Simulation summary

Crystal	Space group	Case	Theory	Remark	Result
alpha-Al2O3	R-3c, #167	hydrogen in an interstitial position next to an oxygen vacancy defect (H_i–Vac_O), charge +1, C2 symmetry, local vibrational mode: the 3rd highest of 3	r2SCAN meta-GGA	the H fills the vacancy	fraction of the mode's kinetic energy localized on the defect's H atom 0.92; polar angle θ of the displacement relative to c (defect H) 42 degrees
an isolated pair of neutral Mo and Hf atoms	-	lowest electronic state found, head-on collision, by centre-of-mass energy	scalar-relativistic LDA	not checked against measurements	distance of closest approach at 300 eV 0.926 Å; distance of closest approach at 1000 eV 0.701 Å; distance of closest approach at 3000 eV 0.519 Å
amorphous SiO2 with 4.1 OH per nm²	-	reaction O-H* + Ru(chd)(CO)3 → O-Ru(CO)3(chd·H)* (Ru(chd)(CO)3 = tricarbonyl(1,3-cyclohexadiene)ruthenium) at a full inhibitor layer of butylphosphonic acid (bound by BuPO3H2 + OH* → PC4H10O3* + H2O; 3.4 per nm²), less one molecule per cell,, 1.45 nm² cell	rev-vdW-DF2//r2SCAN+rVV10	not checked against measurements; one patch of a glass that a learned potential made; the slab has a lower form	transition-state level, with the zero of energy at the separated reactants 2.03 eV; activation energy E_a referenced to the adsorbed state 2.75 eV; inhibitor-induced shift in transition-state energy (inhibited minus uninhibited surface, each at its best site) 2.07 eV; reaction energy with the products still adsorbed, referenced to the separated reactants 0.87 eV
clean m-HfO2(-111)	-	O atom (bonded to H and C, and to Hf of the surface; donating an H bond to O) of intact adsorbed acetylacetone (enol), 0.76 nm⁻² coverage	r2SCAN on r2SCAN+rVV10 geometries	at best metastable, as a reacted form is lower	atoms-in-molecules (AIM) charge on O in the ground state -1.23 e; final-state partial charge on O from Bader analysis, including the charge of the core hole -0.77 e; increase in the adsorbate's Bader electron population with the core hole (an overestimate of the charge transfer) 0.26
a shorted capacitor of wurtzite AlN (0001) between TiN(110) electrodes	-	8 cation planes thick, rock-salt TiN strained to fit the film, abrupt single-domain model, at the interface that the polarization points toward	r2SCAN+rVV10	not checked against measurements; the electrode is strained by up to 6.0%	interfacial Al–N contact density (Al in the film, N in the electrode) 7.2 per nm²; minimum distance between Al in the film and N in the electrode 1.96 Å; average length of interfacial contacts between Al atoms of the film and N atoms of the electrode 2.01 Å; interfacial Al–Ti contact density (Al in the film, Ti in the electrode) 20.4 per nm²; minimum distance between Al in the film and Ti in the electrode 2.51 Å; average length of interfacial contacts between Al atoms of the film and Ti atoms of the electrode 2.90 Å
Mg-doped wurtzite ZnO with Mg on 58.3% of cation sites	-	zero external stress, single Mg28Zn20O48 SQS cell, lowest-lying free (unconstrained) switching path found, 48-f.u. cell	r2SCAN+rVV10	-	volume per cation site (TS) 22.79 Å3; c/a (TS) 1.386; calculated bandgap (at the transition state) 2.72 eV
Rh(111) with a terrace Cl density of 1.0 per nm²	-	etch step *Rh + *Cl → RhCl(g) (the Rh is an adatom, and takes Cl from the terrace), simulation cell with a 0.99 nm² cross-section parallel to the surface	rev-vdW-DF2//r2SCAN+rVV10	not checked against measurements; its electronic state is in doubt; r2SCAN+rVV10's magnetism here may be an artefact	reaction energy to the adsorbed products, before desorption -0.02 eV
amorphous indium gallium oxide (In:Ga = 2:1 in atomic ratio) with interstitial hydrogen	-	180-atom supercell, sample 5, E_F at the CBM, referenced to ½H2	HISS	a learned potential made the glass; not checked against measurements	formation energy at the most stable site in charge state +1 -0.87 eV; defect formation energy at the lowest-energy site (q = -1, only the hydride counted for q = -1) 0.32 eV
a-InGaZnO (In:Ga:Zn = 2:3:1)	-	In atom (neighbours O at 2.12, 2.15, 2.17, 2.21 and 2.38 Å; H at 2.08 Å; nearest metal Ga at 2.92 Å; 2.08 Å from the defect) at an O vacancy holding one H (charge 0; as H on metal; the missing O was bonded to 2 In, 1 Ga and 1 Zn; nearest metals In at 1.9 Å, In at 2.0 Å, In at 2.6 Å, In at 2.8 Å and Ga at 3.4 Å)	r2SCAN meta-GGA	a learned potential made the glass; this form is never the stable one in HSE06	s-orbital spin population in the atom's PAW sphere 0.001 electrons; p-electron spin moment of the atom within its PAW sphere 0.000 electrons; on-site d spin population (PAW sphere) 0.000 electrons
gas-phase reaction MoCl5 + Si(NH2)4 → Mo(NH2)Cl4 + SiCl(NH2)3	-	second reactant: a molecular model of an amino group; surface modeled: silicon nitride	ωB97X-D3(BJ)	-	ΔS_r(T = 298 K, P = 1 bar) 14.3 J/(mol K); ΔZPE_rxn 0.0 kJ/mol
4H-SiC	P63mc	K on Si's site, on the 2a site with 4 C neighbours at a mean 1.88 Å	r2SCAN with HSE06 band edges	an unsure finite-size correction; the host's gap may be too narrow	(-2/-3) defect level above the top of the valence band 2.64 eV; (-2/-3) defect level below the bottom of the conduction band 0.50 eV
fourth transition state in the aqueous cleavage of the Ge-O bond of Ge(OH)F2-OGe(OH)3 (a cluster model of GeO2) by HF with H3O⁺	-	3 further explicit waters, etchant at 1 mol/L, its parts already together, associative path; at this point: Ge-O breaks and H transfer	ωB97M-V/SMD//B3LYP-D4	-	WBI(Ge–O_leaving) 0.06; partial charge on the central Ge from IAO population analysis 1.86 e; IAO charge on the leaving O -0.83 e
an O vacancy near the interface of amorphous HfO2 on amorphous Al2O3	-	0.1 Å into the amorphous Al2O3 from interface 1, total charge 0, reaction: the O vacancy + H2 → 2 H on its cations	r2SCAN meta-GGA	one path at one site in one model; may include a change elsewhere in the stack; not checked against measurements	FS energy referenced to the separated reactants, neutral site and gas-phase H2 -1.81 eV
gaseous [(InF3)2]⁻	-	doublet, rearranged, anion of: indium trifluoride dimer	ωB97X-D3(BJ)	-	ZPE correction 0.304 eV; lowest vibrational frequency in the harmonic approximation 22 1/cm; harmonic wavenumber of the highest-frequency mode 566 1/cm
cubic Al	Fm-3m, #225	aluminum vacancy (Vac_Al)	PBEsol + defect scattering theory	-	dilute-limit defect resistivity per at.% 1.37 μΩ cm per at.%
Si(CH3)(OCH(CH2N(CH3)2)(CH3)) adsorbed on Cu(111)	-	-	RPBE//rev-vdW-DF2	the same calculation in rev-vdW-DF2 missed its lab check	formation energy referenced to gas-phase CH4, SiH4, H2O, NH3 and H2 6.16 eV
gas-phase dissociative ionization e⁻ + HfF3(NMe2) → HfF2(NMe2)⁺ + F + 2 e⁻	-	-	ωB97M-V//ωB97X-D3(BJ)	not checked against measurements	reaction threshold energy from thermochemistry at 0 K 13.71 eV
substrate-free Hf0.5Zr0.5O2 film 8 cation layers thick, cut parallel to the (-111) plane of the monoclinic P21/c crystal	-	Hf/Zr in alternate layers, double-sided adsorption, 4 H2O per side, cell area 44 Å²	r2SCAN+rVV10	not checked against measurements; some molecules are loosely bound and turn easily; sensitive to the arrangement of H	effective coordination number in cation layer 1, counted from the surface with the higher vacuum level 6.7; effective coordination number in cation layer 2, counted from the surface with the higher vacuum level 6.8; effective coordination number in cation layer 3, counted from the surface with the higher vacuum level 6.7; effective coordination number in cation layer 4, counted from the surface with the higher vacuum level 6.7; effective coordination number in cation layer 5, counted from the surface with the higher vacuum level 6.7; effective coordination number in cation layer 6, counted from the surface with the higher vacuum level 6.7
Al(N(CH3)2)2Cp adsorbed on Al-terminated Al3Ta(110)	-	-	rev-vdW-DF2	-	ΔZPE of adsorption 0.08 eV; total net Bader charge summed over the adsorbate atoms -1.05 e; Δφ on adsorption at 1.86 nm² per adsorbate -0.64 eV; highest-frequency harmonic mode of the adsorbate 3159 1/cm
bare Mo(110)	-	reaction Mo(cht)(CO)3 → Mo(cht)(CO)2* + CO* (Mo(cht)(CO)3 = tricarbonyl(cycloheptatriene)molybdenum) at a full inhibitor layer of butylphosphonic acid (bound by BuPO3H2 → PC4H10O3* + ½ H2; 5.9 per nm²), 1.54 nm² cell	rev-vdW-DF2//r2SCAN+rVV10	not checked against measurements; a structure isn't fully relaxed; a surface atom is drawn up, over an unknown barrier; from a constrained structure, not a true saddle	transition-state level, with the zero of energy at the separated reactants 5.60 eV; activation energy E_a referenced to the adsorbed state 6.03 eV; inhibitor-induced shift in transition-state energy (inhibited minus uninhibited surface, each at its best site) 10.54 eV
an isolated pair of neutral Li and Nb atoms	-	lowest electronic state found, relative to the separate atoms	scalar-relativistic Hartree-Fock	not checked against measurements	interaction energy at a separation of 0.8 Å 70.91 eV; interaction energy at a separation of 0.9 Å 46.59 eV; interaction energy at a separation of 1 Å 30.89 eV; interaction energy at a separation of 1.1 Å 20.81 eV; interaction energy at a separation of 1.2 Å 14.46 eV; interaction energy at a separation of 1.3 Å 10.14 eV
cubic ZnS	F-43m, #216	Shockley partial with its Burgers vector at 30° to the dislocation line, Burgers vector 1/6⟨112⟩, line along ⟨110⟩, glide plane (111), core structure: glide set, unreconstructed, dipole array with cores 18 Å apart	r2SCAN meta-GGA	not checked against measurements	dislocation core energy per unit length (core radius r_c = b), average of the S and Zn cores 0.176 eV/Å; total energy per unit length of dislocation line, E_core + E_el + E_SF, S/Zn core average 0.346 eV/Å; elastic energy prefactor Kb²/(4π) of the dislocation line 0.091 eV/Å; ΔV/L, averaged over the S and Zn cores 1.5 Å³/Å
hafnon (HfSiO4)	-	oxygen vacancy defect next to nitrogen at the oxygen position (Vac_O–N_O), charge 0, spin 1/2, about Cs symmetry, nucleus: Hf with 1 N at 2.11 Å and 7 O at 2.12 to 2.33 Å, 3.54 Å from the atom with the most spin	PBEsol on HSE06 geometries	this charge is never the stable one	N↑ − N↓ in the atom's Voronoi cell 0.022 electrons
cubic diamond (C)	-	substitutional silicon next to substitutional nitrogen (Si_C–N_C), charge -1, atom: Si with 1 N at 1.62 Å and 3 C at 1.74 to 1.81 Å, part of the defect	r2SCAN ΔSCF	such values missed their lab check; the frozen core may make Si's shifts 10 to 20% too large	Si 2p core-level shift with respect to Si_C in the 0 charge state -0.68 eV; Si 2p initial-state CLS vs. Si_C (q = 0) -0.56 eV; core-hole screening contribution to the Si 2p binding-energy shift with respect to substitutional Si_C with charge 0 -0.12 eV